* La2PtPd (R-3m), (11-20) surface, 4.2 Å film: HSE work function Φ 3.20 eV
* Al3AsSb2 (Pm), Mg substituting for Al (site 4 of 6), 1 in 12: r²SCAN lattice parameter a 7.385 Å, lattice parameter b 4.273 Å, c 10.44 Å, ⟨d⟩ from the doped site to its 4 NNs 2.682 Å, ΔV/V (per-atom volumes) 1.068 %
* AgZnAsO4 (#82), (100) slab, 5.0 Å film: LDA (remark: doubtful: it includes the strain energy of another functional's geometry) surface energy per unit area 0.57 J m-2
* YbZn11 intermetallic (#141), Ga atom occupying a Zn lattice site (Ga_{Zn}) (site 1 of 3), 1 in 22: r²SCAN (remark: doubtful) N(E) within ~0.4 eV of EF 0.776 states/eV per atom
* yttrium zirconium arsenide (YZrAs) (#139), (100) slab, 4.0 Å film: HSE computed band gap 0.00 eV
* Ni6Fe4CoPt (P1): MACE-MPA-0 (machine-learned potential) volume 11.8 Å³/atom
* α-WO3 (#129), Hf atom occupying a W lattice site (Hf_{W}), 25% Hf: WC (remark: doubtful: the run may have ended in a false, metastable or unconverged electronic or spin state) net magnetic moment of the simulation cell (spin only) 0.001 μ_B, maximum atom-resolved spin moment 0.000 μ_B
* AcHO2 (#4), (100) slab, 12.7 Å film: r²SCAN electron affinity (EA) 1.05 eV
* tantalum manganese sulfide (TaMn2S6) (#12), neutral S vacancy (V_{S}) (next to 3 Mn), 27-atom cell, from the pure elements: PET-OMat-S (machine-learned potential) (remark: doubtful: it includes the strain energy of another functional's geometry) energy of formation 1.30 eV
* D88 Zr5Si3, Cu atom occupying a Si lattice site (Cu_{Si}), 1 in 12: r²SCAN N(E) within ~0.4 eV of EF 0.547 states/eV per atom
* Y2InGaAl3N7 (#8): r²SCAN electron effective mass 0.28 m₀
* TaMnGa2 intermetallic (#123): GGA-PBEsol N(E) within ~0.4 eV of EF 0.529 states/eV per atom, degree of spin polarisation around EF -4.20 %, maximum atom-resolved spin moment 2.763 μ_B